Calculated properties

CdSiN2 [I-42d] | r2SCAN meta-GGA | highest phonon frequency 1004 cm-1 | highest longitudinal phonon frequency at gamma 1004 cm-1 | mean phonon frequency 465 cm-1 | Debye temperature of the mean phonon frequency 892 K | widest phonon gap 119 cm-1 | zero point energy 86.5 meV/atom
Ga2Se5 [I4/m] | r2SCAN+rVV10 and r2SCAN | strongest infrared line 118 cm-1 | strongest infrared line's intensity 988 km/mol | total infrared intensity 2447 km/mol | highest polar longitudinal frequency 271 cm-1